At the HSE06 hybrid DFT level, a (11-20) slab of rhombohedral CdHgSSe (R3m, rhombohedral) (4.2 Å film) shows a calculated electronic band gap of 2.5 eV.

At the PW91 level, C54 TiGe$_2$ (Fddd, orthorhombic) shows a calculated electronic band gap of 0.0 eV. Experiment gives it a band gap of 0 eV (metallic, no gap).

At the DFT (PBEsol) level, a (001) slab of orthorhombic SnGe (Pmma, orthorhombic) (6.2 Å film, hydrogen-capped) shows a calculated electronic band gap of 0.7 eV.

According to DFT-LDA, a (11-20) slab of rhombohedral BaPtZnGa (R3m, rhombohedral) (6.6 Å film) has a calculated electronic band gap of 0.0 eV.

At the HSE06 hybrid DFT level, a (010) slab of monoclinic TaNbP$_2$ (Cm, monoclinic) (8.3 Å film) shows a calculated electronic band gap of 0.0 eV.

At the revPBE level, a two-dimensional crystal of TiW$_3$Te$_6$S$_2$ shows a calculated electronic band gap of 0.0 eV.

According to PBE+D3(BJ), a (0001) slab of quartz-type GeO$_2$ (9.5 Å film) has a calculated electronic band gap of 3.4 eV. As measured, bulk GeO2 (hexagonal, quartz type, P3121) has a band gap of 6.6 eV.

According to r2SCAN+rVV10, a (100) slab of orthorhombic Pt$_2$InAs (Pmn2$_1$, orthorhombic) (5.5 Å film) has a calculated electronic band gap of 0.0 eV.

At the HSEsol level, a two-dimensional crystal of HfSSe shows a calculated electronic band gap of 1.2 eV.

At the r2SCAN meta-GGA level, a film, in (110) orientation, of MgTiAgTl (about 10 Å thick, with Pb for the outermost Tl) shows a calculated electronic band gap of 0.0 eV.

At the DFT (PBE) level, WC-type ZrTe shows a calculated electronic band gap of 0.0 eV.

According to DFT (PBEsol), a (100) slab of B19 WIr (Pmma, orthorhombic) (8.9 Å film) has a calculated electronic band gap of 0.0 eV.